{"formula": "cadmium metaarsenate (CdAs2O6)", "sg": "P-31m", "xc": "G0W0+BSE", "index of refraction n at a wavelength of 589 nm accounting for electron-hole attraction": 1.943}
{"formula": "ScIn2AlN4", "sg": "I-4", "xc": "HSE06+BSE", "index of refraction n at a wavelength of 589 nm accounting for electron-hole attraction": 2.623}
{"formula": "Na2ZnSiSe4", "sg": "I-4", "xc": "HSE06+BSE", "index of refraction n at a wavelength of 589 nm accounting for electron-hole attraction": 2.576}
{"formula": "Ba2LuSbO6", "sg": "Fm-3m", "xc": "HSE06+BSE", "index of refraction n at a wavelength of 589 nm accounting for electron-hole attraction": 2.092}
{"formula": "spinel dimagnesium silicate", "case": "-2.4% biaxial strain in the (001) plane", "xc": "HSE06+BSE", "index of refraction n at a wavelength of 589 nm accounting for electron-hole attraction": 1.757, "measured": "unstrained Mg2SiO4 (olivine): refractive index = 1.651 (at 589 nm, mean index)"}
{"formula": "MgZn3O4", "sg": "Pmmm", "xc": "HSE06+BSE", "index of refraction n at a wavelength of 589 nm accounting for electron-hole attraction": 2.124}
{"formula": "AlBN2", "sg": "R3m", "case": "+0.75% shear strain between [1-100] and [0001]", "xc": "G0W0+BSE", "index of refraction n at a wavelength of 589 nm accounting for electron-hole attraction": 2.232}
{"formula": "BaSiN2", "sg": "I-42d", "case": "+2.4% biaxial strain in the (110) plane, other dimensions held", "xc": "G0W0+BSE", "index of refraction n at a wavelength of 589 nm accounting for electron-hole attraction": 2.553}
{"formula": "wurtzite aluminium nitride", "case": "-1.5% biaxial strain in the (11-20) plane", "xc": "HSE06+BSE", "index of refraction n at a wavelength of 589 nm accounting for electron-hole attraction": 2.199, "measured": "unstrained AlN (wurtzite, P63mc): refractive index = 2.15 (300 K, infrared)"}
{"formula": "ZnAlGaO4", "sg": "Imma", "xc": "HSE06+BSE", "index of refraction n at a wavelength of 589 nm accounting for electron-hole attraction": 1.930}
{"formula": "Cs2HgSe", "sg": "Fm-3m", "xc": "evGW0+BSE", "index of refraction n at a wavelength of 589 nm accounting for electron-hole attraction": 2.963}
{"formula": "Ba2SrO3", "sg": "Immm", "xc": "HSE06+BSE", "index of refraction n at a wavelength of 589 nm accounting for electron-hole attraction": 2.029}